DFT results

Formula  Space group  Method  ε_inf  Frequency of the lowest-lying optical mode [1/cm]  Highest phonon frequency at Γ with the non-analytical term correction [1/cm]  Vibrational frequency of Ag with all other atoms fixed [1/cm]
Ag1 Ca2 S4 Y1  P2/m  r2SCAN meta-GGA  5.59  20  343  42